DFT results

| formula | space group | system | theory | remark | result |
|---|---|---|---|---|---|
| ScBaSi | P4/nmm | - | DFT-r2SCAN | - | phonon contribution to the basal-plane electrical resistivity at 300 K 91.53 μΩ·cm; ρ_c (phonon-limited, 300 K) 79.54 μΩ·cm; total EPC strength λ 0.645; mean free path of electrons at 300 K 2.796 nm |
| ZrSr4Ba2O8 | I4/mmm | - | rigid-ion Morse (force field) | - | aggregate shear-wave velocity V_S 2.676 km/s; Debye temperature from elastic constants 332.5 K |
| NiIrBa2O6 | Fm-3m | ε_biax = +2% in the (001) plane | DFT-PBEsol | - | softest optical mode frequency at q = 0 (negative if unstable) 102.3 cm^-1 |
| AuAgRu4Y6 | I4/mmm | - | DFT (LDA) | doubtful: it includes the strain energy of another functional's geometry | ΔH_f -0.4 eV atom⁻¹ |
| AlNaRbCsH6 | F-43m | ε_biax = +0.5% in the (001) plane | DFT-r2SCAN | without LO-TO splitting | highest Γ-point phonon frequency 1462 cm^-1 |
| WMoSeS3 | Cm | - | r²SCAN+D3(BJ) | - | mean atomic volume 19 Å³ per atom |
| Ca2Ba2SiGeO8 | Pm | - | DD-RSH-CAM | - | calculated lowest direct bandgap 7.812 eV |
| Ni3Cd2Si | R-3m | keeping the Mg2Ni3Si lattice | PET-OMat-S (machine-learned potential) | without LO-TO splitting | highest Γ-point phonon frequency 414 cm^-1 |
| GeSi5C2 | Pmm2 | - | DFT-HSE06 | without LO-TO splitting | highest Γ-point phonon frequency 697 cm^-1 |
| AlGaIn2Sb4 | I-4 | - | SCAN | doubtful: it includes the strain energy of another functional's geometry | ΔH_f -0.2 eV atom⁻¹ |
| InAlAgLa | F-43m | - | DFT-PBEsol | - | ΔH_f -0.3 eV atom⁻¹ |
| Ag2MgGeSSe3 | Cm | - | DFT-HSE06 | - | calculated band-gap energy 1.3 eV |